Calculations on HfGeO4 (I41/a, tetragonal) (sheared by +2.25% between the [110] and [001] axes) with HSE06 yield a theoretical lowest direct band-gap energy E_dir of 6.397 eV, a strain energy of 0.982 meV atom⁻¹ and a shear stress component of 1.968 GPa.

Calculations on BaCo2Si (P63/mmc, hexagonal) (biaxial ε∥ = -2.4%, (0001) plane) with PBEsol yield a cell volume per atom of 18.6 Å^3/atom.

Calculations on B20 CoSi (P213) (+1% uniaxial strain along [111]) with MACE-MPA-0 (machine-learned potential) yield a cell volume per atom of 10.8 Å^3/atom.

Calculations on Y3NiZn2Al3 (P-62m, hexagonal) with vdW-DF2 yield a cell volume per atom of 20.7 Å^3/atom.

With PET-OMAD-S (machine-learned potential), we obtain for Na6AsPS8 (Pm, monoclinic) (+1% uniaxial deformation along [001]) a cell volume per atom of 26.4 Å^3/atom.

Calculations on Sc3PtCu2Al3 (P-62m, hexagonal) with PBEsol yield a formation energy per atom of -0.67 eV atom⁻¹.

Calculations on ZrPd3Ge2Si2 (Pm, monoclinic) with HSE06 (remark: doubtful: it includes the strain energy of another functional's geometry) yield a formation energy per atom of -0.51 eV atom⁻¹.

With HSE06, we obtain for HgCd3Zn4Te8 (R3m) (+2.4% shear strain between [0001] and [1-100]) a theoretical energy gap of 1.34 eV.

With MACE-MPA-0 (machine-learned potential), we obtain for gamma-MoC (P-6m2) (+2% uniaxial strain along [1-100]) a strain energy of 5.110 meV atom⁻¹ and an applied uniaxial stress (σ > 0 for tension) of 7.972 GPa.

Calculations on Sc4Ag2CuAl (R-3m) with HSE06 yield an elastic stiffness constant C33 of 166.5 GPa, an elastic stiffness constant C44 of 36.88 GPa, a Poisson's ratio (Voigt–Reuss–Hill average) of 0.297, a longitudinal sound speed in the polycrystalline material of 5.151 km s⁻¹, a speed of sound (shear waves, polycrystal) of 2.765 km s⁻¹ and a ΘD (elastic) of 342.1 K.

Calculations on LaAu2ZnPb (P4/nmm, tetragonal) with r2SCAN yield a theoretical energy gap of 0.00 eV.

With HSE06+D3, we obtain for Bi2OS2 (P4/nmm, tetragonal) (biaxial ε∥ = -0.75%, (001) plane) a lattice strain perpendicular to the (001) planes of 0.574 %.